Calculated properties

At the DFT (r2SCAN) level, Li2AcBS4(100) surface in I-42m (film 6.3 angstroms in thickness) shows a surface energy γ of 0.75 J/m2.

At the r2SCAN+SOC level, Bi substituting for Sn in ZrRhSn in P-62c (1 in 12) (remark: doubtful: it includes the strain energy of another functional's geometry) shows a substitutional energy of 1.01 eV.

At the DFT (PBEsol) level, Hf2TiRh2NiAl3 in Amm2 shows a D(E) averaged from about 0.4 eV below to about 0.4 eV above E_F of 0.523 states/eV per atom.

According to r2SCAN+SOC, ZrPdGe in Cmc2_1 has a D(E) averaged from about 0.4 eV below to about 0.4 eV above E_F of 0.258 states/eV per atom.

At the DFT (r2SCAN) level, V substituting for Co (6-fold site) in Hf4Co7Ge6 in Im-3m (1 in 14) shows a substitutional energy of 0.03 eV.

According to DFT (PBEsol), BaAg2(11-20) surface in P6/mmm (film 7.2 angstroms in thickness) has a surface energy γ of 0.70 J/m2.

According to PET-OMAD-S+D3(BJ) (machine-learned potential), MgZnS2 in Pmc21 has an E_form of -1.17 eV/atom.

According to SevenNet-0 (machine-learned potential), an arsenic substitutional on phosphorus in Ni5InP in P4/mmm (1 in every 4 substituted) has a substitutional energy of 1.04 eV.

At the HISS level, FePt2Ni8 in C2/m shows a D(E) averaged from about 0.4 eV below to about 0.4 eV above E_F of 0.277 states/eV per atom.

At the r2SCAN+rVV10 level, an iodine substitutional on tellurium in 2H-WTe2 in P6_3/mmc (1 in every 16 substituted) shows a unit-cell parameter a of 3.549 Å, a lattice constant c of 14.22 Å, a mean dopant–neighbour distance over the 3 closest atoms of 2.786 Å and a relative variation of the volume per atom of 0.098 %.

According to HSE06@PBE, alpha-CsReO4(001) surface in I4_1/amd (film 11.0 angstroms in thickness) has a calculated E_g (direct) of 5.910 eV.

According to DFT (r2SCAN), a neutral molybdenum-on-tungsten antisite defect in ordered W0.5Mo0.5Ge0.5Si1.5 in P4mm (24 atoms per supercell) has an average nearest-neighbor outward relaxation at the defect site of -0.001 Å and a maximum host-atom displacement of 0.003 Å.